Simulation summary

formula & space group & case & method & remark & ω_max(Γ) [cm^-1] \\
\hline
tetragonal Cs5AgBr4 & I4/mmm & - & r²SCAN+D4 & without LO-TO splitting & 92 \\
rhombohedral LaIrH6 & R-3m & +2.4% equibiaxial strain in (11-20), other strain components zero & GGA-PBEsol & without LO-TO splitting & 2067 \\